With r2SCAN, we obtain for cubic Ba2RhTaO6 (#225) an average sound velocity vm of 3.93 km/s, a highest acoustic velocity v_max over all propagation directions of 6.52 km/s, a minimum sound velocity over all directions of 3.31 km/s, a characteristic acoustic impedance of the polycrystalline material of 50.8 MRayl and a minimum lattice thermal conductivity at room temperature (Cahill model) of 1.12 W/m·K. Calculations on Y2O2Te (P-3m1) with r2SCAN yield an average sound velocity vm of 3.58 km/s, a highest acoustic velocity v_max over all propagation directions of 5.85 km/s, a minimum sound velocity over all directions of 2.99 km/s, a characteristic acoustic impedance of the polycrystalline material of 33.1 MRayl and a minimum lattice thermal conductivity at room temperature (Cahill model) of 0.85 W/m·K. With r2SCAN, we obtain for β-TaON (#14) an average sound velocity vm of 3.99 km/s, a highest acoustic velocity v_max over all propagation directions of 7.22 km/s, a minimum sound velocity over all directions of 2.92 km/s, a characteristic acoustic impedance of the polycrystalline material of 72.6 MRayl and a minimum lattice thermal conductivity at room temperature (Cahill model) of 1.29 W/m·K.